We ran r²SCAN+rVV10 on a w-AlN(0001) capacitor with LaO-terminated LaNiO₃(001) electrodes under short-circuit boundary conditions (ferroelectric thickness 8 cation layers, mismatch strain applied to the cubic perovskite LaNiO₃, abrupt junctions, one domain) (remark: not checked against measurements) and found that its principal strain ε_min of the electrode constrained to the film lattice (negative if compressive) is -3.7 % and its higher principal epitaxial strain of the electrode on the film (tensile positive) is 0.1 %. When a (100)-oriented tetragonal ZrO₂ film (P42/nmc) sandwiched between short-circuited silicon-terminated CoSi₂(001) electrodes (8 cation planes thick, clamped to the polar phase's lattice, pseudocubic indices, fourfold axis in the plane along the polar phase's long axis, fluorite-type CoSi2 strained to fit the film, abrupt single-domain model) is calculated with r²SCAN+rVV10 (remark: not checked against measurements), the principal strain ε_min of the electrode constrained to the film lattice (negative if compressive) is -4.7 % and the higher principal epitaxial strain of the electrode on the film (tensile positive) is -0.7 %. We ran r²SCAN+rVV10 on a w-AlN(0001) capacitor with NbO₂-terminated SrNbO₃(001) electrodes under short-circuit boundary conditions (ferroelectric thickness 8 cation layers, mismatch strain applied to the cubic perovskite SrNbO₃, abrupt junctions, one domain) (remark: not checked against measurements) and found that its principal strain ε_min of the electrode constrained to the film lattice (negative if compressive) is -5.7 % and its higher principal epitaxial strain of the electrode on the film (tensile positive) is -2.0 %. We ran r²SCAN+rVV10 on a short-circuited LaNiO₃(001)/HfO₂(001)/LaNiO₃(001) capacitor with a polar Pca2_1 film and NiO₂-terminated electrodes (8 cation planes thick, cubic perovskite LaNiO3 strained to fit the film, abrupt single-domain model, polarization counted from cubic fluorite) (remark: not checked against measurements) and found that its principal strain ε_min of the electrode constrained to the film lattice (negative if compressive) is -6.6 % and its higher principal epitaxial strain of the electrode on the film (tensile positive) is -2.7 %.